Pt5PdCu6 (P2/m), Al substituting for Pt (next to 8 Cu and 4 Pt), 1 in 10 | DFT (PBEsol) | lattice parameter a 4.482 Å | cell parameter along the b axis 5.437 Å | unit-cell edge length c 6.500 Å | average bond length at the dopant site (12 nearest neighbors) 2.633 Å | lattice volume change on a per-atom basis -0.417 %
Ga<sub>2</sub>N<sub>5</sub>Sc<sub>3</sub>, thin (001)-oriented layer, thickness ≈ 8 Å, indexed as {110} in the underlying cubic cell | DFT (PBEsol) | lattice parameter a 3.094 Å | cell parameter along the b axis 4.440 Å | average nearest-neighbour interatomic distance 2.085 Å | out-of-plane distance between the outermost atoms 5.970 Å
Ag<sub>3</sub>La<sub>4</sub>Zn (P4/mmm, no. 123), gold incorporated on the zinc sublattice (AuZn), site fraction 1/4 | r2SCAN meta-GGA | lattice parameter a 3.799 Å | unit-cell edge length c 15.23 Å | average bond length at the dopant site (8 nearest neighbors) 3.241 Å | lattice volume change on a per-atom basis 0.121 %
AuCl<sub>2</sub> (Cmce, no. 64) | rVV10 | lattice parameter a 6.765 Å | cell parameter along the b axis 7.702 Å | unit-cell edge length c 5.884 Å | density 5.803 g/cc | average nearest-neighbour interatomic distance 2.460 Å | average distance from Cl to its 2 nearest neighbors 2.460 Å; vs measured: AuCl2 (phase not stated): density = 5.1 g/cm³ (288 to 298 K)